r2SCAN disordered spins gives Fe$_4$CoSiB$_2$ (I4/mcm) (transition: Curie) a mean-field Curie temperature from disordered spins of 966 K.

r2SCAN disordered spins gives NiFeGaO$_4$ (Imma) (transition: Curie) a mean-field Curie temperature from disordered spins of 530 K.